Calculated properties

Task: estimate the RPBE at r2SCAN's lattice result for O at an interstitial site (O_i) in gallium nitride (charge 0, Cs symmetry, local vibrational mode: the 2nd highest of 3, in a phonon gap) (remark: its lab check passed, but had no case like this).
Answer: ν_harm 441 cm-1

Task: estimate the RPBE at r2SCAN's lattice result for B on C's site next to interstitial F in 4H-SiC [P63mc] (4H polytype, charge 0, Cs symmetry, local vibrational mode: the 2nd highest of 2, in a phonon gap) (remark: its lab check passed, but had no case like this).
Answer: ν_harm 659 cm-1

Task: estimate the r2SCAN+rVV10 result for the band of the antisymmetric deformation of CH3 bonded to C (2 modes per cell) at the reacting site after the step EtSH → SEt* + H* (EtSH dissociates at a bond to H) on bare Cu(111) (0.9 nm² cell) (remark: such values missed their lab check in r2SCAN+rVV10; the product may have lower forms).
Answer: mean harmonic wavenumber weighted by IR intensity 1463 cm-1 and harmonic wavenumber with deuterium substituted for hydrogen 1055 cm-1

Task: estimate the rev-vdW-DF2 result for the band of the Si-H stretch of SiH bonded to three Si (one mode per cell) at the reacting site after the step SiH4(g) → SiH3* + H* (at two neighbouring top atoms (bare Si and bare Si)) on otherwise H-covered Si(111) (1.2 nm² cell) (remark: the product may have lower forms).
Answer: ν̃_harm 2068 cm-1

Q: What does PBEsol at r2SCAN's lattice give for C on Si's site next to Hf on Si's site in beta-Si3N4 [P63/m] (charge -3, C1 symmetry, local vibrational mode: the 2nd highest of 2 found about its light atoms) (remark: the defect has a further local mode, which wasn't calculated; may lie within the host's longitudinal optical band)?
A: The ν_harm is 1137 cm-1.

Task: estimate the rev-vdW-DF2 result for the band of the O-H stretch of OH bonded to Hf (the 2nd highest in wavenumber of 3 such; one mode per cell) at the reacting site before the step Hf-O-H* + HfCl4 → Hf-O-HfCl3* + HCl (earlier: HfCl4 binds at O-H and loses Cl as HCl, then H2O replaces the grafted group's Cl with OH, releasing HCl (three times)) on α-cristobalite SiO2(101) slab bearing 4.9 single silanols (≡Si-OH) per square nanometer of surface (supercell cross-section 1.6 nm²) (remark: such values missed their lab check in r2SCAN+rVV10).
Answer: ν̃_harm 3728 cm-1

Q: What does HSE06 at r2SCAN's lattice give for the N-vacancy pair (N_O–V_Ga) in monoclinic gallium oxide (charge +3, at a 4-fold site of Ga and a 3-fold site of O, C1 but nearly Cs symmetry, local vibrational mode: the 2nd highest of 3) (remark: its lab check passed, but had no case like this; the defect's name may not fit its relaxed structure)?
A: The ν_harm is 1123 cm-1.

Task: estimate the HSE06 at r2SCAN's lattice result for C on O's site next to interstitial H in alpha-Al2O3 [R-3c] (charge +3, C1 symmetry, local vibrational mode: the 3rd highest of 4, a bend or wag of H across its bond to C).
Answer: ν_harm 1284 cm-1

Q: What does PBEsol give for the band of the umbrella of CH3 bonded to Si (3 modes per cell) at the reacting site after the step O-H* + SiMe3(NMe2) → O-SiMe3* + HNMe2 on hydroxylated wurtzite ZnO(0001), with 5.6 bridging OH per nm² (1.1 nm² cell) (remark: such values missed their lab check in r2SCAN+rVV10; the slab has an unscreened polarization field; the product may have lower forms)?
A: The mean harmonic wavenumber weighted by IR intensity is 1191 cm-1.

Q: What does PBEsol give for the band of the symmetric C-H stretch of CH3 bonded to O (one mode per cell) at the reacting site before the step OMe* + H* → MeOH (earlier: MeOH dissociates at a bond to H) on clean Ru(0001) (supercell cross-section 1.0 nm²) (remark: such values missed their lab check in r2SCAN+rVV10)?
A: The ν̃_harm is 2934 cm-1.

Q: What does r2SCAN+rVV10 give for the band of the antisymmetric Si-C stretch of CH3 bonded to Si (mixed with the rock of CH3 bonded to Si; one mode per cell) at the reacting site after the step O-H* + SiMe3(NMe2) → O-SiMe3* + HNMe2 on hydroxylated monoclinic HfO2(001) (bridging OH density 7.6 nm⁻²) (supercell cross-section 1.1 nm²) (remark: such values missed their lab check in r2SCAN+rVV10; the product may have lower forms)?
A: The ν̃_harm is 686 cm-1 and the harmonic wavenumber with deuterium substituted for hydrogen is 577 cm-1.

Q: What does RPBE at r2SCAN's lattice give for N at an interstitial site (N_i) in cubic indium oxide (charge 0, C1 symmetry, local vibrational mode: the 2nd highest of 3, an asymmetric In-N-In stretch) (remark: its lab check passed, but had no case like this; may lie within the host's longitudinal optical band)?
A: The ν_harm is 636 cm-1.

Q: What does rev-vdW-DF2 give for the band of the antisymmetric C-H stretch of CH3 bonded to N (the higher in wavenumber of 2 such; 3 modes per cell) at the reacting site after the step O-H* + Hf(NMe2)4 → O-Hf(NMe2)3* + HNMe2 on Ge(100)-(2×1), with one OH and one H on each dimer, and every OH on the same side of the row (1.3 nm² cell) (remark: the product may have lower forms)?
A: The mean harmonic wavenumber weighted by IR intensity is 2997 cm-1.

Task: estimate the rev-vdW-DF2 result for the band of the S-C stretch of CH2 bonded to C and S (mixed with the skeletal bend at Mo bonded to 10 Mo and S; one mode per cell) at the reacting site after the step EtSH → SEt* + H* (EtSH dissociates at a bond to H) on clean Mo(110) (supercell cross-section 1.1 nm²) (remark: such values missed their lab check in r2SCAN+rVV10; the product may have lower forms).
Answer: ν̃_harm 580 cm-1

Task: estimate the r2SCAN+rVV10 result for a loss peak (mostly the scissor of NH2 bonded to Al) in the infrared difference spectrum (after less before, reacting groups only, field normal to the surface, 20 cm-1 line width) of the step N-H* + Hf(NMe2)4 → N-Hf(NMe2)3* + HNMe2 on AlN(10-10), with one NH2 on each top Al and one H on each top N (0.9 nm² cell) (remark: noisy force constants; the product may have lower forms).
Answer: ν̃_harm 1558 cm-1

Q: What does PBEsol at r2SCAN's lattice give for Y on Zr's site next to interstitial H in HfZrO4 [Pc] (polar orthorhombic phase, Hf and Zr in alternate (001) planes, charge -2, C1 symmetry, local vibrational mode: the 3rd highest of 3)?
A: The ω_harm (96-site cell, 1 k-point) is 1048 cm-1.

Q: What does ωB97X-D3(BJ) give for gaseous IrO(OH) (name: hydroxooxoiridium)?
A: The ω_1 (harmonic, 6 modes in ascending order) is 53 cm-1, the ω_2 (harmonic, 6 modes in ascending order) is 477 cm-1, the ω_3 (harmonic, 6 modes in ascending order) is 494 cm-1, the ω_4 (harmonic, 6 modes in ascending order) is 835 cm-1, the ω_5 (harmonic, 6 modes in ascending order) is 1127 cm-1 and the ω_6 (harmonic, 6 modes in ascending order) is 3957 cm-1.

Q: What does HSE06 at r2SCAN's lattice give for Al at the Zn position (Al_Zn) in zinc selenide (charge +1, Td symmetry, local vibrational mode: the only one, 3-fold degenerate)?
A: The ω_harm (64-site cell, 1 k-point) is 363 cm-1.